Computed values

Calculations on Ba3O6RuSb2 (space group P-3m1, No. 164) with BLYP yield a density of states within about 0.4 eV of the Fermi level of 0.365 states/eV per atom.

Calculations on neutral antisite germanium on the nickel sublattice (12-fold site) in GeNi6Zn2 (space group P-62m, No. 189) (27-atom simulation cell) with DFT-LDA yield a density of states within about 0.4 eV of the Fermi level of 0.790 states/eV per atom.

With r2SCAN meta-GGA, we obtain for the neutral sulfur vacancy (site 1 of 4) in MoReS8W2 (space group Imm2, No. 44) (24-atom simulation cell) a density of states within about 0.4 eV of the Fermi level of 0.164 states/eV per atom.

Calculations on palladium incorporated on the iron sublattice in L12 AlFe3 (with 16.7% palladium) with rSCAN yield a density of states within about 0.4 eV of the Fermi level of 0.528 states/eV per atom, a spin polarisation near the Fermi level of -50.14 %, a net spin moment of the cell of 12.41 μB and a largest spin moment on one atom of 2.671 μB.

Calculations on zirconium incorporated on the titanium sublattice in In3Ti2 (space group P4/m, No. 83) (1/12 substitution) with DFT (PBEsol) yield a density of states within about 0.4 eV of the Fermi level of 0.657 states/eV per atom.

Calculations on the neutral antimony vacancy (next to 4 Ag and 2 Sn) in AgSb5Sn4 (space group I4/mmm, No. 139) (50-atom simulation cell) with r2SCAN-L yield a density of states within about 0.4 eV of the Fermi level of 0.491 states/eV per atom.

With DFT (PBEsol), we obtain for lithium incorporated on the silver sublattice (site 2 of 5) in AgCu (space group P4mm, No. 99) (1/20 substitution) a density of states within about 0.4 eV of the Fermi level of 0.285 states/eV per atom.

Calculations on the neutral niobium vacancy in F6NbV (space group Fm-3m, No. 225) (32-atom simulation cell) with r2SCAN meta-GGA (remark: not the ground state; doubtful: the run may have ended in a false, metastable or unconverged electronic or spin state) yield a density of states within about 0.4 eV of the Fermi level of 0.533 states/eV per atom and a spin polarisation near the Fermi level of 97.99 %.

With HSE06 hybrid DFT, we obtain for Al5CuTi4 (space group P3m1, No. 156) a density of states within about 0.4 eV of the Fermi level of 0.480 states/eV per atom.

With HSE06 hybrid DFT, we obtain for sodium incorporated on the titanium sublattice in B11 AuTi (space group P4/nmm, No. 129) (with 25% sodium) a density of states within about 0.4 eV of the Fermi level of 0.644 states/eV per atom.

Calculations on Co substituting for Cu in BaCuSn (space group P-6m2) (1 in 8) with r2SCAN meta-GGA yield a density of states within about 0.4 eV of the Fermi level of 0.613 states/eV per atom, a spin polarisation near the Fermi level of 0.31 %, a net spin moment of the cell of 2.266 μB and a largest spin moment on one atom of 1.931 μB.

With SG4, we obtain for a neutral Nb vacancy in Nb2Ni3Si (space group P63/mmc) (36-atom cell) a density of states within about 0.4 eV of the Fermi level of 1.107 states/eV per atom.

Calculations on La2PdGe2 (space group C2/m) with r2SCAN meta-GGA yield a density of states within about 0.4 eV of the Fermi level of 0.537 states/eV per atom.

With r2SCAN meta-GGA, we obtain for indium incorporated on the tin sublattice in hexagonal Mn3Sn (1/6 substitution) (remark: doubtful: the cell may not be fully relaxed) a density of states within about 0.4 eV of the Fermi level of 0.743 states/eV per atom, a spin polarisation near the Fermi level of -44.95 %, a net spin moment of the cell of 65.24 μB and a largest spin moment on one atom of 3.735 μB.

Calculations on V substituting for Nb (site 3 of 6) in HfNb6MoN8 (space group Pmm2) (1 in 12) with HSE06 hybrid DFT yield a density of states within about 0.4 eV of the Fermi level of 0.164 states/eV per atom.

Calculations on MgZn2-type ScTc2 with SCAN+rVV10 yield a density of states within about 0.4 eV of the Fermi level of 0.836 states/eV per atom.

With DFT (PBEsol), we obtain for a neutral Ba vacancy in BaRhAl6 (space group P4/mmm) (32-atom cell) a density of states within about 0.4 eV of the Fermi level of 0.425 states/eV per atom.

Calculations on a neutral Pt interstitial in HfTa2Pt2S10 (space group P-1) (30-atom cell) with HSE06+D3(BJ) yield a density of states within about 0.4 eV of the Fermi level of 0.239 states/eV per atom.

Calculations on a neutral Ag vacancy in SrY2Ag2Al7 (space group C2/m) (36-atom cell) with r2SCAN meta-GGA yield a density of states within about 0.4 eV of the Fermi level of 0.408 states/eV per atom.

With DFT-LDA, we obtain for Pd substituting for Co (site 2 of 2) in RhCo2Ni3Al6 (space group Amm2) (1 in 4) a density of states within about 0.4 eV of the Fermi level of 0.525 states/eV per atom, a spin polarisation near the Fermi level of 0.38 % and a largest spin moment on one atom of 0.253 μB.

Calculations on Cu3TiZn4 (space group P4/mmm, No. 123) with DFT (PBEsol) yield a density of states within about 0.4 eV of the Fermi level of 0.487 states/eV per atom.

With r2SCAN+SOC, we obtain for neutral antisite silver on the gold sublattice in AgAuPd6 (space group P4/mmm, No. 123) (32-atom simulation cell) a density of states within about 0.4 eV of the Fermi level of 1.053 states/eV per atom.

With HSE06 hybrid DFT, we obtain for InPd2Sr (space group R-3m, No. 166) a density of states within about 0.4 eV of the Fermi level of 0.408 states/eV per atom.

Calculations on Ga6N5Sb (space group Pm, No. 6) with OFR2 yield a density of states within about 0.4 eV of the Fermi level of 0.113 states/eV per atom.

Calculations on As2Ga3In4Sb5 (space group P1, No. 1) with HSE06 hybrid DFT yield a density of states within about 0.4 eV of the Fermi level of 0.441 states/eV per atom.

With DFT (PBEsol), we obtain for the neutral selenium vacancy in shandite-type Pb2Pd3Se2 (28-atom simulation cell) a density of states within about 0.4 eV of the Fermi level of 0.386 states/eV per atom.

Calculations on Co4FeNiPd2 (space group Cm, No. 8) with DFT (PBEsol) yield a density of states within about 0.4 eV of the Fermi level of 1.060 states/eV per atom, a spin polarisation near the Fermi level of -65.76 %, a largest spin moment on one atom of 2.753 μB and an energy of mixing from FeCo4Pd3 and FeCo4Ni3 in the Pm structure of 13.77 meV/atom.

With vdW-DF-cx, we obtain for nickel incorporated on the gold sublattice in AgAuGe2La (space group I-4m2, No. 119) (with 20% nickel) a density of states within about 0.4 eV of the Fermi level of 0.317 states/eV per atom.

Calculations on W3PN2 (space group P-62c) with vdW-DF2 yield a density of states within about 0.4 eV of the Fermi level of 0.506 states/eV per atom.

With r2SCAN+SOC, we obtain for C5Si3TiW (space group P3m1, No. 156) a density of states within about 0.4 eV of the Fermi level of 0.283 states/eV per atom.

Calculations on tungsten incorporated on the tin sublattice in D019 Fe3Sn (1/6 substitution) with r2SCAN meta-GGA yield a density of states within about 0.4 eV of the Fermi level of 0.655 states/eV per atom, a spin polarisation near the Fermi level of -36.63 %, a net spin moment of the cell of 46.09 μB and a largest spin moment on one atom of 2.779 μB.

With BEEF-vdW, we obtain for CuGe (space group P63/mmc, No. 194) a density of states within about 0.4 eV of the Fermi level of 0.328 states/eV per atom.